Calculated properties

The (010) surface of CaAuInGa (space group Cmc21) (5.3 Å film) was studied in r²SCAN, where its surface energy equals 0.76 J/m².
The (010) surface of HfZrGe2 (space group Pmc21) (5.3 Å film) was studied in GGA-PBEsol, where its surface energy equals 2.26 J/m².
Within LDA, the (112̄0) facet of BiNiTe (space group #156) (16.0 Å thick) (remark: doubtful: it includes the strain energy of another functional's geometry) is found to have a surface energy of 0.85 J/m².
The (100) facet of Pd₅Sn (space group #12) (4.1 Å thick) was studied in GGA-PBEsol, where its surface energy equals 1.85 J/m².
The (001) facet of CoPd₂ (space group #139) (22.2 Å thick) was studied in MEAM (force field), where its surface energy equals 1.87 J/m².
The (100) surface of ZrFeNiSi2 (space group I-4m2) (7.4 Å film) was studied in MACE-MPA-0 (machine-learned potential), where its surface energy equals 2.11 J/m².
Within MACE-MPA-0 (machine-learned potential), the (001) surface of Fe5C2 (space group C2/c) (7.3 Å film) is found to have a surface energy of 2.72 J/m².
The (112̄0) facet of AlBaPdZn (space group #160) (8.7 Å thick) was studied in PET-OMAD-S (machine-learned potential), where its surface energy equals 0.85 J/m².
Within HSE06, the (110) facet of Ba₃Mg₂ (space group #123) (6.0 Å thick) (remark: doubtful: it includes the strain energy of another functional's geometry) is found to have a surface energy of 0.36 J/m².
Within BLYP, the (11-20) surface of Ni3Ga2Al (space group P-3m1) (8.1 Å film) (remark: doubtful: it includes the strain energy of another functional's geometry) is found to have a surface energy of 0.48 J/m².
Within MS-PBEl, the (10-10) surface of Mg2IrAl3 (space group P63/mmc) (9.1 Å film) (remark: doubtful: it includes the strain energy of another functional's geometry) is found to have a surface energy of 0.99 J/m².
Within r²SCAN+D4, the (100) facet of AgInS₂ (space group #33) (14.0 Å thick) is found to have a surface energy of 0.54 J/m².
Within GGA-PBEsol, the (100) facet of AlPt₂Sc₃ (space group #71) (3.5 Å thick) is found to have a surface energy of 1.47 J/m².
Within r²SCAN+SOC, the (001) facet of V₂W₅ (space group #12) (13.7 Å thick) (remark: doubtful: it includes the strain energy of another functional's geometry) is found to have a surface energy of 4.00 J/m².
Within HSE06, the (110) facet of IrY₈Zn₂ (space group #12) (9.6 Å thick) (remark: doubtful: it includes the strain energy of another functional's geometry) is found to have a surface energy of 1.03 J/m².
The (100) surface of CaLa2Pd (space group Pnma) (11.1 Å film) was studied in vdW-DF3-opt1 (remark: doubtful: it includes the strain energy of another functional's geometry), where its surface energy equals 1.01 J/m².
The (110) facet of Hf₃Ir₂Mn (space group #123) (4.6 Å thick) was studied in r²SCAN+rVV10 (remark: doubtful: it includes the strain energy of another functional's geometry), where its surface energy equals 2.02 J/m².
Within HSE06, the (001) surface of Au8CuIn2 (space group Immm) (11.8 Å film) (remark: doubtful: it includes the strain energy of another functional's geometry) is found to have a surface energy of 0.81 J/m².
Within EAM (force field), the (110) facet of AlTiZr₂ (space group #225) (9.5 Å thick) is found to have a surface energy of 1.23 J/m².
Within vdW-DF2, the (110) facet of Si₄Y₃Zn₂ (space group #12) (11.3 Å thick) (remark: doubtful: it includes the strain energy of another functional's geometry) is found to have a surface energy of 0.86 J/m².
Within PET-OMat-S (machine-learned potential), the (001) facet of MgRh₂Si (space group #63) (14.0 Å thick) is found to have a surface energy of 1.75 J/m².
Within HSEsol, the (110) facet of Ca₅Mg₄Y (space group #123) (5.5 Å thick) (remark: doubtful: it includes the strain energy of another functional's geometry) is found to have a surface energy of 0.55 J/m².
Within r²SCAN+SOC, the (112̄0) facet of Al₂Cu₂Pt (space group #156) (6.1 Å thick) (remark: doubtful: it includes the strain energy of another functional's geometry) is found to have a surface energy of 1.45 J/m².
The (101) facet of scheelite-type LuO₄V (space group #88) (13.5 Å thick) was studied in HSE06, where its surface energy equals 0.94 J/m².
Within GAM, the (001) facet of Al₈Ti (space group #139) (7.8 Å thick) (remark: doubtful: it includes the strain energy of another functional's geometry) is found to have a surface energy of 2.09 J/m².
Within HSE06, the (101̄0) facet of SSc₂ (space group #194) (8.9 Å thick) (remark: doubtful: it includes the strain energy of another functional's geometry) is found to have a surface energy of 1.26 J/m².
The (110) surface of MgZrPd2 (space group Fm-3m) (4.6 Å film) was studied in r²SCAN, where its surface energy equals 1.39 J/m².
Within PBEsol+D3(BJ), the (112̄0) facet of ordered Cd₀.₅Hg₀.₅S₀.₅Se₀.₅ (space group #156) (8.5 Å thick) (remark: doubtful: it includes the strain energy of another functional's geometry) is found to have a surface energy of 0.45 J/m².
The (100) surface of YAu2Ga2 (space group P4/nmm) (10.6 Å film) was studied in HISS (remark: doubtful: it includes the strain energy of another functional's geometry), where its surface energy equals 1.21 J/m².
Within r²SCAN, the (110) facet of CoPtZn₂ (space group #225) (6.2 Å thick) is found to have a surface energy of 1.21 J/m².
Within r²SCAN+SOC, the (101) facet of Ca₃Sr₄ (space group #139) (9.1 Å thick) (remark: doubtful: it includes the strain energy of another functional's geometry) is found to have a surface energy of 0.44 J/m².
The (110) facet of CoMn₃ (space group #225) (6.0 Å thick) was studied in HSE06 (remark: doubtful: it includes the strain energy of another functional's geometry), where its surface energy equals 1.31 J/m².